First-principles data

formula & space group & functional & remark & mixing energy relative to S and Se in the P3121 structure [meV/atom] \\
\hline
Se2S & C2 & r²SCAN+D3(BJ) & doubtful: it includes the strain energy of another functional's geometry & 27.29 \\